Calculated properties

HSE06+BSE run on BeSe (beryllium selenide) (P4/nmm), [100] axis strained uniaxially by +1% finished: refractive index at λ = 589 nm from the Bethe–Salpeter equation = 2.519
G0W0+BSE run on RbGaO2 (rubidium gallium oxide) (I-42d) finished: refractive index at λ = 589 nm from the Bethe–Salpeter equation = 1.791
HSE06+BSE run on MgS (magnesium sulfide) (P4_2/mnm), at 2 gigapascals finished: refractive index at λ = 589 nm from the Bethe–Salpeter equation = 2.196; vs experimental value: MgS (B1, Fm-3m) at ambient pressure: refractive index = 2.271 (at 589 nm)
HSE06+BSE run on Be2PN3 (Cmc21) finished: refractive index at λ = 589 nm from the Bethe–Salpeter equation = 2.166